Formula  Symmetry  System  Functional  Result
Li2HAsS4  P1  -  HSE06  calculated density 2.254 g/cm3; mean nearest-neighbor separation 2.010 Å; length of lattice vector a 5.440 Å; lattice parameter b 5.531 Å; cell parameter along the c axis 6.511 Å; average nearest-neighbor distance at the 4-coordinate As site 2.175 Å
tetragonal Ca<sub>2</sub>Ir<sub>4</sub>InGe<sub>3</sub>  #115  under uniaxial strain of -2.4% in the [001] direction  HISS  calculated band gap 0.00 eV
tetragonal MgC<sub>4</sub>O<sub>4</sub>  #141  -  r²SCAN  harmonic mean of the directional hole effective masses 3.150 m_0
orthorhombic Sc<sub>4</sub>P<sub>3</sub>S  #65  +1.6% (100) biaxial strain  r²SCAN  volume per atom 18.9 Å³/atom